At the ωB97M-V//ωB97X-D3(BJ) level, the gas-phase dissociative electron attachment e⁻ + n-C6H14 → nPr⁻ + nPr (parent molecule: hexane) (remark: not checked against measurements) shows a thermochemical onset at 0 K of 3.80 eV.